Computed values

formula & symmetry & measured & method & energy of formation [eV/atom] \\
\hline
KYS2 & P63/mmc & - & r²SCAN+rVV10 & -2.20 \\
LiRh2Al & Fm-3m & - & r2SCAN & -0.69 \\
Y3Bi4O8Cl5 & P4mm & - & r2SCAN & -2.31 \\
Tl2WO4 & Fdd2 & Tl2WO4 (phase not stated): formation enthalpy -1159 kJ/mol, or -1.716 eV/atom (298 K) & PBE & -1.66 \\
MgTe & P42/mnm & MgTe (phase not stated): formation enthalpy -209.3 kJ/mol (298.15 K) & r2SCAN & -1.03 \\
MnCrF5 & C2/c & - & PBE & -2.50 \\
SbF5 & Cmc21 & - & r²SCAN+U & -2.40 \\
Cu5ScSe4 & I-4 & - & r²SCAN+rVV10 & -0.50 \\
K2AgCrCl6 & P-3m1 & - & r²SCAN+U+rVV10 & -1.59 \\
Ba3RhPt2As3 & P-62m & - & r2SCAN & -1.04 \\
K2NaAlH5 & Cm & - & r2SCAN & -0.29 \\
Ba3PdS5 & P63/mcm & - & r²SCAN+rVV10 & -1.62 \\
MnNiSb & R-3m & - & r2SCAN & -0.30 \\
Lu3InSe6 & C2/m & - & r²SCAN+rVV10 & -1.69 \\
LaAuIn & P-62m & - & PBE & -0.77 \\
Na2CrO3 & C2/m & - & r²SCAN+U & -2.00 \\
LaCuZn2 & Cmcm & - & PBE & -0.30 \\
C2SF6 & P21/m & - & r²SCAN+D4 & -1.13 \\
LaScSe3 & Pnma & - & r²SCAN+rVV10 & -2.19 \\
K2TeBr2F4 & I4/mmm & - & r2SCAN & -2.13 \\
SrBeGe2S6 & I4/mcm & - & r2SCAN & -1.00 \\
LiPd2Si & Fm-3m & - & PBE & -0.69 \\
Te & I4/mmm & Te (amorphous): formation enthalpy 2.7 kcal/mol (298 K, relative to crystalline Te) & PBE & 0.07 \\
Cs3YBr6 & P42/m & - & r²SCAN+rVV10 & -2.16 \\